| Crystal | Case | Functional | Remark | Result |
|---|---|---|---|---|
| H2* + F* → HF* + H* on Mo(321) predosed to 10.8 F per nm² | lateral cell area: 1.11 nm² | RPBE//rev-vdW-DF2 | - | activation barrier from the separately adsorbed reactants 1.11 eV; reverse activation barrier from the separately adsorbed products 1.01 eV |
| reaction Ni(tmeda)Cl* + Al(CH3)2Cl2* → Ni(tmeda)(CH3)Cl* + Al(CH3)Cl2* on Al-terminated NiAl(100) | tmeda: tetramethylethylenediamine | r2SCAN+rVV10//rev-vdW-DF2 | the same calculation in rev-vdW-DF2 missed its lab check | activation barrier from the separately adsorbed reactants 1.73 eV |
| surface reaction RhCl(PF3)2(ads) + B(ads) → Rh(PF3)2(ads) + BCl(ads) on Rh(211) bearing 11.2 preadsorbed B per nm² | lateral cell area: 1.78 nm² | rev-vdW-DF2 | this method missed its lab check on clean surfaces' barriers; the surface itself rearranges; a bond is so stretched that an adsorbate may be little more than its pieces; it may split as it lands | activation barrier from the separately adsorbed reactants 0.87 eV |
| surface reaction Co(tmeda)Cl2(a) + SiCl3(a) → Co(tmeda)Cl(a) + SiCl4(a) on a slab of Si-terminated CoSi2(111) | tmeda: tetramethylethylenediamine | rev-vdW-DF2 | this method missed its lab check; close to its periodic image, so may depend on the cell's size; further bonds break past the saddle | activation barrier from the separately adsorbed reactants 0.51 eV |
| reaction Al(CH3CH(CH2)CH3)2* + ZrCp2Cl2* → Al(CH3CH(CH2)CH3)2Cl* + ZrCp2Cl* on Al-terminated D023-ZrAl3(110) | - | rev-vdW-DF2 | this method missed its lab check | activation barrier from the separately adsorbed reactants 0.58 eV |
| elementary step CH3C(CH)O* + O* → CH3C(C)O* + OH* on Pt(111) | - | RPBE//rev-vdW-DF2 | a lower path, on which other bonds change too, may exist | activation barrier from the separately adsorbed reactants 1.42 eV |
| reaction Ru(cymene)(chd)* + O* → Ru(cyclo[C(C(CH3)2)CHCHC(CH3)CHCH])(chd)* + OH* on Ru(0001) precovered with 5.0 O per nm² | 1.59 nm² cell, chd: 1,3-cyclohexadiene, cymene: p-cymene | rev-vdW-DF2 | this method missed its lab check on clean surfaces' barriers | activation barrier from the separately adsorbed reactants 1.65 eV |
| elementary step CH2CCH* + O* → CHCCH* + OH* on Ir(100) | - | RPBE//rev-vdW-DF2 | - | activation barrier from the separately adsorbed reactants 1.04 eV |